First-principles data

Calculations on a Ga dangling bond (backed by two As and one O) with added H near the interface of Al2O3 on Ga-terminated GaAs(001) (0.7 Å into the GaAs from interface 1, the upper cation-terminated (001) face of GaAs against Al2O3) with DFT (r2SCAN) (remark: one site in one model; shallow levels aren't counted; a lower structure may be missing) yield a sole stable charge state within the GaAs band gap of 0.00 e.
Calculations on an As dangling bond (backed by three Ga) with added H near the interface of HfO2 on GaAs(110) (0.9 Å into the GaAs from interface 1, its upper (110) face against HfO₂) with DFT (r2SCAN) (remark: one site in one model; shallow levels aren't counted; a lower structure may be missing) yield a sole stable charge state within the GaAs band gap of 0.00 e.